| Formula | System | Functional | Bader charge on Hf in the ground state [e] | Q_Bader of Hf (final state, incl. core-hole charge) [e] | Full span of initial-state Hf 4f7/2 XPS shifts within the set of like atoms (highest − lowest) [eV] |
|---|---|---|---|---|---|
| pristine monoclinic HfO2(-111) | surface Hf atom (bonded to 6 O, and to N of the adsorbate; 0.8 Å below the adsorbate-free surface's top heavy atom; one of 2 alike) beside intact adsorbed Hf(NMe2)4, adsorbate coverage of 0.76 per nm² | r2SCAN on r2SCAN+rVV10 geometries | 2.62 | 2.74 | 0.15 |